Relaxed structures from a DFT study of Al on Hf's site near the interface of amorphous HfO2 on amorphous Al2O3

They can include metastable forms and reference structures, such as a clean host or a free molecule. Learned potentials proposed many of the starting structures, and made any amorphous part.

A periodic cell (Al53Hf39O158, net moment 1 μB), relaxed in r2SCAN:
250
Lattice="11 0 0 0 11 0 0 0 23.3476" pbc="T T T"
Al 7.72 5.713 0.028
O 0.743 4.635 0.119
Hf 10.969 6.742 0.155
Hf 4.723 2.297 0.449
O 3.795 5.533 0.55
O 9.709 3.053 0.559
O 6.843 7.194 0.635
O 2.351 0.136 0.674
Hf 8.195 1.813 0.827
Al 1.01 9.916 0.879
Hf 4.328 10.054 1.025
Hf 7.838 8.906 1.108
O 9.67 8.043 1.206
O 1.248 8.168 1.244
O 4.239 7.872 1.479
O 8.452 10.931 1.489
O 7.44 5 1.649
O 1.004 2.007 1.691
Hf 5.358 5.848 1.91
O 6.139 9.826 1.906
O 4.365 1.176 2.026
O 5.06 3.772 1.959
Hf 0.032 3.826 2.142
O 10.147 5.627 2.085
O 0.507 10.213 2.574
O 7.067 1.794 2.654
Hf 2.305 0.836 2.844
O 3.245 9.987 2.797
O 1.675 4.411 3.012
Hf 10.634 8.375 3.023
Hf 2.863 8.019 3.177
O 8.334 9.056 3.191
Hf 8.46 5.294 3.364
O 3.904 6.3 3.416
Hf 7.305 10.888 3.379
O 6.582 6.483 3.55
O 9.535 3.479 3.555
Hf 5.302 2.655 3.673
O 1.141 7.196 3.667
O 3.496 1.867 4.188
O 9.405 7.026 4.181
O 7.061 3.976 4.37
O 8.919 0.533 4.505
O 1.247 0.975 4.54
O 4.514 4.246 4.614
Hf 2.6 5.106 4.564
Hf 7.461 7.955 4.764
O 6.321 9.751 4.801
Hf 8.381 2.498 5.037
O 10.764 9.108 4.982
O 3.2 8.401 5.105
O 6.422 1.561 5.185
Hf 10.736 0.063 5.423
O 1.866 3.514 5.574
Hf 5.765 5.549 5.615
O 7.786 6.032 5.732
O 5.739 7.552 5.919
O 1.404 6.084 6.019
Hf 10.554 7.224 6.042
O 4.143 0.249 6.124
Hf 2.594 1.629 6.115
O 10.1 5.11 6.103
Hf 4.65 9.288 6.063
O 10.263 2.058 6.168
O 8.56 8.614 6.269
O 3.885 5.62 6.711
O 1.415 10.996 6.832
O 4.275 2.808 6.921
O 8.123 3.187 6.896
Hf 0.642 4.163 7.018
Hf 5.626 1.268 7.204
O 0.915 8.225 7.317
O 9.905 10.637 7.394
O 6.332 5.041 7.536
Hf 8.454 5.119 7.478
O 7.704 0.848 7.577
Hf 2.575 6.971 7.598
Hf 7.927 9.858 7.614
O 5.87 10.126 7.722
O 9.617 6.932 7.849
O 1.586 2.443 7.853
O 3.702 8.697 7.888
Hf 9.435 1.804 8.052
Hf 0.675 9.965 8.349
O 10.076 3.823 8.41
Hf 4.7 4.187 8.377
O 1.467 5.402 8.411
O 3.886 0.831 8.716
O 5.905 2.538 8.839
O 3.949 6.077 9.317
O 10.999 0.812 9.377
O 8.455 9.265 9.393
Hf 4.313 9.946 9.439
Hf 2.194 1.702 9.645
O 8.394 5.498 9.551
O 3.187 3.598 9.673
O 2.138 10.37 9.779
Hf 9.433 7.308 9.856
O 1.947 7.435 9.882
O 8.875 2.192 9.99
O 5.851 8.477 10.029
O 0.051 8.627 9.955
Hf 2.098 5.256 10.31
O 5.864 0.01 10.447
O 0.816 3.706 10.523
Hf 9.581 4.043 10.514
Hf 5.522 2.032 10.773
O 5.553 4.107 10.838
Hf 4.698 7.088 10.91
O 10.604 6.015 10.97
Hf 7.276 9.654 11.077
O 3.647 8.835 11.166
Hf 10.185 0.875 11.293
O 3.678 1.566 11.258
Hf 1.531 8.968 11.433
O 8.438 7.9 11.506
O 1.267 1.432 11.623
O 8.263 0.3 11.766
O 3.179 6.059 11.938
O 8.275 4.428 12.047
O 10.174 2.728 12.126
Al 6.548 4.73 12.089
O 6.245 6.497 12.06
O 10.952 10.126 12.101
Al 0.885 3.171 12.232
O 6.441 2.106 12.623
Al 2.736 1.219 12.744
Al 10.771 6.277 12.747
O 1.107 7.481 12.842
O 0.717 4.8 13.045
Al 7.56 7.353 12.991
O 6.863 9.107 12.995
O 2.129 10.422 13.179
Al 8.102 1.356 13.304
O 2.258 2.918 13.362
O 9.113 6.324 13.543
O 4.225 0.64 13.647
Al 2.745 6.625 13.616
O 9.812 0.74 13.676
O 6.609 4.593 13.868
Al 0.316 10.675 13.875
Al 8.395 4.543 13.984
O 3.555 8.203 13.97
Al 5.607 1.573 14.135
O 8.62 2.805 14.292
Al 3.581 10.014 14.268
O 4.383 5.874 14.424
O 6.998 0.501 14.483
Al 1.543 4.086 14.673
O 6.782 7.298 14.725
Al 6.838 9.742 14.662
O 0.877 1.192 14.855
Al 10.214 2.112 14.9
Al 4.918 7.538 14.994
Al 5.385 4.617 15.112
O 1.962 5.838 15.062
O 10.828 9.631 15.211
O 5.207 2.815 15.344
O 10.829 3.821 15.277
O 5.184 9.497 15.276
O 8.229 9.189 15.607
O 8.43 5.194 15.783
O 3.036 10.768 15.779
Al 8.214 7.305 15.889
Al 2.183 1.321 16.045
O 2.385 3.179 15.991
O 9.986 7.074 16.186
O 9.664 1.21 16.321
Al 10.231 5.159 16.421
Al 9.332 10.412 16.362
Al 0.061 8.447 16.507
O 4.336 7.355 16.654
Al 2.248 6.236 16.811
O 5.86 4.874 16.852
Al 4.342 10.286 17.007
Al 5.495 2.39 17.119
O 5.272 0.724 17.246
O 1.629 7.905 17.156
O 7.244 2.807 17.345
Al 7.644 4.599 17.308
O 0.707 5.474 17.335
O 7.364 7.159 17.465
Al 8.535 1.644 17.578
O 10.365 9.698 17.64
O 8.024 10.968 17.6
O 2.457 1.532 17.752
Al 2.538 3.37 17.79
Al 5.627 7.62 17.799
O 9.561 4.274 17.881
O 3.186 5.173 17.879
O 5.561 9.341 18.041
O 2.966 10.067 18.216
O 4.398 3.154 18.358
Al 4.896 4.956 18.425
Al 2.125 8.65 18.694
Al 6.933 10.219 18.725
O 1.153 3.538 18.95
Al 0.14 5.048 19.023
O 7.617 5.072 19.048
O 5.34 6.559 19.139
O 9.182 1.999 19.153
Al 8.046 6.912 19.206
Al 2.695 0.527 19.265
O 9.789 6.693 19.263
Al 10.71 10.355 19.271
O 7.797 8.831 19.461
O 0.87 0.617 19.596
Al 8.831 3.793 19.58
O 0.663 8.929 19.66
O 1.151 6.224 19.976
O 3.081 7.949 19.962
O 6.764 0.451 20.08
Al 0.971 2.313 20.223
O 5.326 4.417 20.241
O 2.735 2.039 20.294
Al 10.933 7.466 20.315
Al 3.94 3.257 20.476
O 3.816 10.716 20.516
O 9.489 10.722 20.463
Al 8.337 1.236 20.574
O 10.267 4.211 20.554
Al 2.69 6.375 20.845
O 7.858 2.996 20.859
Al 5.773 6.062 20.927
O 7.321 6.954 20.936
Al 4.044 8.965 21.09
O 2.96 4.597 21.221
Al 7.321 8.692 21.157
Al 5.336 0.312 21.253
O 5.75 9.403 21.327
O 5.065 2.258 21.457
Al 6.415 3.461 21.64
O 4.401 6.937 21.67
O 0.477 2.397 21.955
O 10.577 7.836 21.953
Al 9.571 10.522 22.223
O 8.56 0.986 22.351
Al 10.365 3.913 22.391
O 6.417 5.068 22.36
O 1.99 6.59 22.537
O 8.278 9.314 22.5
O 9.368 5.474 22.8
O 3.438 9.017 22.772
O 5.153 0.369 23.049
Al 2.508 4.642 22.985
O 0.074 10.785 23.043
Al 1.376 1.58 23.322
O 6.663 2.711 23.312
O 2.846 2.842 23.273
Al 3.525 7.258 23.27

A periodic cell (Al53Hf39O158, charge +1), relaxed in r2SCAN:
250
Lattice="11 0 0 0 11 0 0 0 23.3476" pbc="T T T"
Al 7.731 5.697 0.009
Al 3.277 7.334 0.027
O 0.736 4.597 0.118
Hf 10.981 6.708 0.109
Hf 4.727 2.282 0.423
O 9.708 3.046 0.546
O 3.674 5.588 0.605
O 6.945 7.21 0.634
O 2.417 0.122 0.704
Hf 8.21 1.8 0.814
Al 1.139 9.813 0.802
Hf 4.388 10.041 1.024
O 1.593 8.079 1.051
Hf 7.934 8.904 1.093
O 9.853 8.126 1.184
O 4.298 7.885 1.488
O 8.523 10.935 1.514
O 7.431 4.986 1.628
O 0.987 1.957 1.693
Hf 5.335 5.871 1.847
O 6.226 9.823 1.849
O 5.049 3.782 1.921
O 4.419 1.18 2.035
Hf 0.028 3.802 2.107
O 10.125 5.614 2.066
O 0.672 10.056 2.525
O 7.104 1.792 2.672
Hf 2.327 0.793 2.832
O 3.375 9.987 2.87
O 1.682 4.381 2.96
Hf 10.628 8.361 3.082
Hf 2.9 8.033 3.176
O 8.375 9.026 3.189
Hf 8.453 5.278 3.325
Hf 7.325 10.873 3.345
O 3.931 6.309 3.424
O 9.53 3.471 3.544
O 6.583 6.474 3.531
O 1.167 7.181 3.542
Hf 5.294 2.645 3.625
O 3.48 1.866 4.17
O 9.412 7 4.207
O 7.049 3.975 4.359
O 8.924 0.52 4.502
O 1.241 0.919 4.524
Hf 2.581 5.094 4.499
O 4.494 4.221 4.578
Hf 7.444 7.943 4.75
O 6.287 9.725 4.724
Hf 8.363 2.49 5.008
O 10.767 9.107 5.001
O 6.414 1.56 5.19
O 3.15 8.289 5.208
Hf 10.713 0.07 5.433
Hf 5.749 5.54 5.549
O 1.837 3.521 5.555
O 7.768 6.035 5.74
O 1.35 6.097 5.928
O 5.721 7.547 5.897
Hf 4.65 9.297 6.023
O 4.138 0.251 6.113
Hf 2.595 1.649 6.084
O 10.068 5.112 6.144
Hf 10.474 7.22 6.084
O 10.259 2.052 6.163
O 8.536 8.637 6.264
O 3.862 5.59 6.647
O 1.442 10.998 6.841
O 4.257 2.799 6.897
O 8.107 3.16 6.887
Hf 0.634 4.177 7.012
Hf 5.633 1.265 7.183
O 0.858 8.226 7.329
Hf 2.591 7.014 7.395
O 9.92 10.634 7.4
O 6.292 5.044 7.504
Hf 8.404 5.092 7.471
O 7.704 0.816 7.615
Hf 7.951 9.832 7.673
O 5.879 10.099 7.679
O 1.582 2.456 7.845
O 9.534 6.936 7.875
O 3.667 8.727 7.864
Hf 9.433 1.799 8.044
Hf 4.655 4.195 8.322
Hf 0.728 9.996 8.321
O 10.062 3.819 8.418
O 1.448 5.501 8.351
O 3.886 0.829 8.714
O 5.883 2.561 8.81
O 3.835 6.168 9.265
O 0.014 0.799 9.376
O 8.605 9.271 9.448
Hf 4.328 9.945 9.413
Hf 2.2 1.718 9.642
O 3.164 3.647 9.644
O 8.347 5.471 9.568
O 2.14 10.365 9.805
Hf 9.368 7.204 9.884
O 1.591 7.615 9.939
O 8.877 2.161 9.994
O 0.292 8.331 9.973
O 5.905 8.462 9.982
Hf 2.052 5.29 10.25
O 5.891 0.005 10.42
O 0.836 3.697 10.501
Hf 9.575 4.003 10.525
Hf 5.544 2.041 10.751
O 5.535 4.12 10.834
Hf 4.726 7.074 10.86
O 10.592 5.967 10.971
O 3.693 8.818 11.123
Hf 7.299 9.649 11.083
O 3.695 1.605 11.244
Hf 10.197 0.875 11.295
O 8.446 7.881 11.521
O 1.286 1.433 11.627
Hf 1.628 9.02 11.593
O 8.278 0.291 11.77
O 3.139 6.118 11.869
O 8.267 4.403 12.038
O 6.25 6.489 12.047
O 10.198 2.736 12.113
Al 6.541 4.719 12.091
O 10.971 10.114 12.072
Al 0.912 3.183 12.224
O 6.45 2.107 12.609
Al 2.765 1.251 12.741
Al 10.774 6.265 12.758
O 1.091 7.49 12.87
O 0.743 4.804 13.037
Al 7.555 7.337 13.003
O 6.87 9.103 12.987
O 2.148 10.428 13.19
Al 8.108 1.355 13.301
O 2.276 2.924 13.365
O 9.115 6.299 13.533
O 4.241 0.638 13.631
O 9.835 0.749 13.649
Al 2.765 6.603 13.604
O 6.614 4.592 13.867
O 3.553 8.208 13.939
Al 0.314 10.688 13.891
Al 8.397 4.535 13.987
Al 5.618 1.578 14.131
O 8.63 2.797 14.281
Al 3.615 10.018 14.282
O 4.395 5.878 14.383
O 7.007 0.498 14.472
Al 1.556 4.08 14.682
O 6.789 7.289 14.722
Al 6.849 9.74 14.658
O 0.886 1.188 14.864
Al 10.221 2.112 14.904
Al 4.925 7.54 14.98
Al 5.387 4.621 15.109
O 1.986 5.826 15.055
O 10.832 9.619 15.197
O 5.206 2.821 15.331
O 10.835 3.817 15.261
O 5.193 9.487 15.257
O 8.234 9.181 15.603
O 8.435 5.185 15.779
O 3.05 10.765 15.776
Al 8.217 7.297 15.9
O 2.393 3.168 15.995
Al 2.195 1.313 16.057
O 9.993 7.065 16.175
O 9.653 1.194 16.307
Al 10.236 5.151 16.416
Al 9.332 10.396 16.371
Al 0.075 8.434 16.495
O 4.355 7.345 16.639
O 5.865 4.863 16.849
Al 2.259 6.222 16.81
Al 4.353 10.289 17.017
Al 5.5 2.395 17.111
O 1.642 7.892 17.142
O 5.281 0.728 17.206
O 7.25 2.794 17.326
Al 7.654 4.581 17.301
O 0.721 5.449 17.316
O 7.367 7.148 17.47
Al 8.531 1.626 17.577
O 10.382 9.684 17.628
O 8.037 10.944 17.612
O 2.491 1.522 17.759
Al 2.557 3.361 17.795
Al 5.632 7.615 17.802
O 9.574 4.257 17.871
O 3.208 5.162 17.873
O 5.582 9.341 18.035
O 2.976 10.054 18.205
O 4.419 3.148 18.38
Al 4.92 4.954 18.438
Al 2.142 8.633 18.685
Al 6.962 10.187 18.748
O 1.172 3.517 18.948
Al 0.155 5.022 19.006
O 7.62 5.047 19.037
O 9.174 1.992 19.15
O 5.351 6.561 19.152
Al 8.04 6.88 19.219
Al 2.72 0.503 19.272
O 9.787 6.666 19.256
Al 10.733 10.339 19.257
O 7.81 8.794 19.482
O 0.891 0.6 19.585
Al 8.841 3.781 19.578
O 0.678 8.911 19.647
O 1.174 6.213 19.919
O 3.103 7.932 19.943
O 6.789 0.429 20.092
Al 0.997 2.291 20.222
O 2.757 2.012 20.303
O 5.351 4.418 20.258
Al 10.949 7.441 20.285
O 9.517 10.714 20.45
Al 3.966 3.234 20.458
O 10.287 4.195 20.543
O 3.848 10.677 20.505
Al 8.357 1.226 20.583
Al 2.708 6.353 20.817
O 7.886 2.998 20.887
Al 5.732 6.075 20.976
O 7.318 6.916 20.965
Al 4.074 8.906 21.11
O 2.985 4.57 21.207
Al 7.348 8.66 21.182
Al 5.354 0.28 21.251
O 5.778 9.375 21.353
O 5.086 2.244 21.452
Al 6.422 3.464 21.64
O 4.352 6.949 21.71
O 10.577 7.815 21.923
O 0.482 2.365 21.951
Al 9.644 10.509 22.203
O 8.618 0.965 22.356
Al 10.373 3.88 22.368
O 6.366 5.062 22.414
O 1.92 6.521 22.446
O 8.34 9.309 22.493
O 9.38 5.458 22.779
O 3.435 9.054 22.772
O 5.182 0.358 23.046
Al 2.499 4.624 22.966
O 0.168 10.747 23.021
Al 1.377 1.53 23.322
O 6.675 2.692 23.31
O 2.844 2.822 23.274

A periodic cell (Al53Hf39O158, charge -1), relaxed in r2SCAN:
250
Lattice="11 0 0 0 11 0 0 0 23.3476" pbc="T T T"
Al 7.723 5.74 0.017
O 0.761 4.645 0.141
Al 1.531 9.695 0.06
Hf 10.937 6.74 0.249
Hf 4.766 2.332 0.456
O 3.811 5.582 0.548
O 2.408 0.191 0.581
O 9.721 3.07 0.561
O 6.861 7.226 0.633
Hf 8.232 1.804 0.806
Hf 7.883 8.937 1.146
Hf 4.418 10.153 1.092
O 1.256 8.372 1.239
O 9.68 8.04 1.276
O 4.247 8.012 1.36
O 8.529 10.935 1.47
O 7.463 5.019 1.634
O 1.031 2.024 1.675
O 5.095 3.796 1.928
Hf 5.4 5.856 1.906
O 4.391 1.187 1.995
O 10.157 5.602 2.042
O 6.187 9.875 1.955
Hf 0.076 3.832 2.185
O 7.057 1.793 2.571
O 3.273 10.06 2.766
Hf 2.242 0.837 2.888
O 1.674 4.452 3.081
Hf 2.865 8.093 3.111
Hf 10.678 8.576 3.063
O 8.382 9.127 3.224
O 0.549 10.425 3.167
O 3.896 6.367 3.305
Hf 8.486 5.313 3.364
Hf 7.349 10.954 3.449
O 6.605 6.51 3.524
O 9.574 3.498 3.555
O 1.137 7.298 3.586
Hf 5.353 2.68 3.668
O 9.429 7.047 4.136
O 3.589 1.846 4.181
O 7.112 3.977 4.353
O 8.995 0.595 4.467
O 1.291 1.334 4.585
O 4.566 4.304 4.561
Hf 2.663 5.208 4.613
Hf 7.496 7.966 4.757
O 6.396 9.79 4.85
O 3.24 8.526 4.996
O 6.503 1.539 5.102
Hf 8.457 2.535 5.064
O 10.723 9.056 5.094
Hf 10.886 0.077 5.238
O 2.057 3.607 5.661
Hf 5.762 5.574 5.654
O 7.799 6.04 5.725
O 5.787 7.591 5.893
O 1.341 6.097 5.998
Hf 10.539 7.203 6.032
O 4.219 0.271 6.111
Hf 2.68 1.671 6.137
O 10.071 5.046 6.056
Hf 4.673 9.289 6.067
O 10.302 2.099 6.156
O 8.56 8.535 6.309
O 3.845 5.892 6.463
O 1.46 10.972 6.704
O 8.106 3.181 6.919
O 4.431 2.853 6.987
Hf 0.647 4.143 6.975
Hf 5.703 1.254 7.176
O 0.95 8.203 7.319
O 9.928 10.64 7.333
O 7.761 0.844 7.471
O 6.318 5.045 7.539
Hf 8.467 5.109 7.47
Hf 2.564 6.963 7.64
Hf 7.961 9.858 7.574
O 5.905 10.14 7.736
O 1.588 2.406 7.832
O 9.672 6.872 7.854
O 3.725 8.696 7.863
Hf 9.489 1.777 8.026
Hf 0.662 9.961 8.263
O 10.099 3.815 8.401
O 1.52 5.336 8.374
Hf 4.93 4.044 8.625
O 3.874 0.821 8.668
O 6.033 2.35 8.936
O 0.009 0.808 9.347
O 4.14 5.902 9.299
O 8.414 9.251 9.366
Hf 4.288 9.952 9.419
O 8.386 5.474 9.528
Hf 2.21 1.665 9.614
O 3.208 3.514 9.653
O 2.126 10.349 9.708
Hf 9.457 7.33 9.836
O 2.241 7.302 9.926
O 0.005 8.689 9.868
O 8.895 2.172 9.96
O 5.798 8.457 10.025
Hf 2.202 5.222 10.264
O 0.806 3.775 10.547
Hf 9.583 4.04 10.489
O 5.848 10.943 10.456
O 5.62 3.989 10.783
Hf 5.59 1.894 10.872
Hf 4.526 7.147 10.858
O 10.542 6.043 10.99
Hf 7.259 9.594 11.053
O 3.627 8.969 11.223
Hf 10.19 0.843 11.259
O 3.706 1.508 11.256
Hf 1.508 8.887 11.296
O 8.384 7.853 11.477
O 1.275 1.438 11.587
O 8.249 0.273 11.752
O 8.246 4.424 12.031
Al 6.516 4.756 12.042
O 3.208 5.936 12.002
O 6.133 6.495 12.019
O 10.16 2.692 12.101
O 10.972 10.104 12.08
Al 0.864 3.171 12.22
Al 2.731 1.2 12.731
O 6.464 2.063 12.693
Al 10.744 6.266 12.75
O 1.113 7.445 12.812
Al 7.487 7.319 12.956
O 6.85 9.083 12.993
O 0.626 4.763 13.102
O 2.116 10.456 13.218
Al 8.119 1.312 13.312
O 2.229 2.899 13.364
O 9.064 6.32 13.554
Al 2.721 6.603 13.611
O 4.239 0.632 13.657
O 9.815 0.712 13.679
O 6.574 4.58 13.837
Al 8.365 4.521 13.949
Al 0.325 10.649 13.85
O 3.531 8.185 13.993
Al 5.625 1.528 14.19
O 8.624 2.79 14.286
Al 3.561 10.007 14.262
O 7.021 0.456 14.521
O 4.357 5.851 14.485
Al 1.511 4.071 14.672
O 6.742 7.281 14.725
Al 6.828 9.692 14.662
O 0.854 1.18 14.888
Al 10.21 2.089 14.909
Al 4.886 7.516 15.011
Al 5.38 4.595 15.115
O 1.929 5.826 15.066
O 10.812 9.61 15.195
O 10.825 3.781 15.341
O 5.172 9.486 15.295
O 5.224 2.789 15.379
O 8.218 9.148 15.616
O 8.407 5.168 15.787
O 3.047 10.782 15.788
Al 8.198 7.262 15.866
Al 2.177 1.326 16.042
O 2.392 3.185 15.993
O 9.972 7.045 16.185
O 9.634 1.185 16.321
Al 9.317 10.388 16.344
Al 10.223 5.141 16.428
Al 0.041 8.426 16.483
O 4.312 7.347 16.68
Al 2.239 6.229 16.805
O 5.845 4.854 16.871
Al 4.332 10.287 17.008
O 1.61 7.898 17.141
Al 5.489 2.39 17.157
O 5.267 0.721 17.309
Al 7.629 4.602 17.324
O 7.241 2.8 17.384
O 0.696 5.476 17.357
O 7.351 7.138 17.463
Al 8.521 1.617 17.585
O 10.357 9.678 17.625
O 8.01 10.941 17.609
O 2.445 1.541 17.755
Al 2.519 3.378 17.792
Al 5.619 7.618 17.802
O 9.556 4.289 17.912
O 3.171 5.176 17.896
O 5.527 9.335 18.053
O 2.939 10.067 18.218
O 4.381 3.158 18.394
Al 4.883 4.966 18.44
Al 2.094 8.646 18.672
Al 6.9 10.215 18.725
O 1.145 3.54 18.967
Al 0.115 5.04 19.034
O 7.6 5.068 19.068
O 9.19 1.976 19.153
O 5.34 6.57 19.158
Al 8.002 6.91 19.23
Al 10.697 10.346 19.249
Al 2.672 0.533 19.257
O 9.744 6.717 19.315
O 7.7 8.809 19.487
O 0.847 0.617 19.594
Al 8.817 3.774 19.584
O 0.648 8.922 19.667
O 3.051 7.925 19.932
O 1.1 6.217 20.01
O 6.749 0.415 20.108
Al 0.953 2.312 20.238
O 2.719 2.034 20.309
O 5.308 4.437 20.259
Al 10.9 7.474 20.358
O 9.447 10.665 20.415
Al 3.924 3.262 20.469
O 3.797 10.711 20.51
Al 8.339 1.206 20.573
O 10.249 4.182 20.572
O 7.823 2.963 20.825
Al 2.642 6.378 20.846
Al 5.744 6.077 20.956
O 7.297 6.952 20.983
Al 3.991 8.958 21.062
O 2.96 4.623 21.223
Al 7.263 8.695 21.199
Al 5.313 0.322 21.256
O 5.052 2.263 21.441
O 5.676 9.388 21.425
Al 6.407 3.466 21.625
O 4.38 7.017 21.683
O 0.513 2.416 21.98
O 10.636 7.871 22.014
Al 9.612 10.462 22.178
O 8.658 0.972 22.33
Al 10.386 3.923 22.417
O 6.395 5.069 22.378
O 8.273 9.309 22.507
O 1.975 6.59 22.561
O 3.106 9.049 22.678
O 9.382 5.511 22.79
O 0.211 10.633 22.804
O 5.191 0.389 23.039
Al 2.518 4.68 23
Al 1.472 1.656 23.33
O 6.7 2.696 23.268
O 2.893 2.902 23.279
Al 3.503 7.268 23.264
